DFT results

According to r²SCAN, the 193Ir Mössbauer spectrum of Ni2IrPd (space group Pmmm) has an Ir Mössbauer shift δ (w.r.t. Ir metal) of 0.69 mm/s. At the r²SCAN level, the 193Ir Mössbauer spectrum of LiMgIrH6 (space group P-43m) shows an Ir Mössbauer shift δ (w.r.t. Ir metal) of 0.69 mm/s.